DFT results

At the r²SCAN+rVV10 level, LiAc2USe6 in R3 shows a nearest neighbours (Li–Se) of 2.64 Å, a nearest neighbours (U–Se) of 2.72 Å and a nearest neighbours (Ac–Se) of 3.07 Å. According to r²SCAN, Ba2Cu3Ge5 in Ibam, No. 72 has a nearest neighbours (Cu–Ge) of 2.53 Å and a nearest neighbours (Ba–Ge) of 3.31 Å. According to r²SCAN+rVV10, NdUH2Br4 in P-6m2, No. 187 has a nearest neighbours (Nd–H) of 2.29 Å, a nearest neighbours (U–H) of 2.29 Å, a nearest neighbours (Nd–Br) of 3.01 Å and a nearest neighbours (U–Br) of 3.02 Å. At the r²SCAN level, La2HfCo9 in R-3m, No. 166 shows a nearest neighbours (Co–Co) of 2.35 Å, a nearest neighbours (Hf–Co) of 2.79 Å and a nearest neighbours (La–Co) of 2.89 Å. At the r²SCAN+rVV10 level, Ba2MnSbSe5 in Cmc21 shows a nearest neighbours (Mn–Se) of 2.41 Å, a nearest neighbours (Sb–Se) of 2.61 Å and a nearest neighbours (Ba–Se) of 3.24 Å. According to r²SCAN, NiIr2Ga3 in P-3m1, No. 164 has a nearest neighbours (Ni–Ga) of 2.50 Å and a nearest neighbours (Ir–Ga) of 2.54 Å. At the r²SCAN level, Sr2Pd4SnAs3 in P-4m2 shows a nearest neighbours (Pd–As) of 2.49 Å, a nearest neighbours (Pd–Sn) of 2.66 Å and a nearest neighbours (Sr–As) of 3.34 Å. According to r²SCAN, CuSi64 in R-3m, No. 166 has a nearest neighbours (Si–Si) of 2.34 Å and a nearest neighbours (Cu–Si) of 2.35 Å.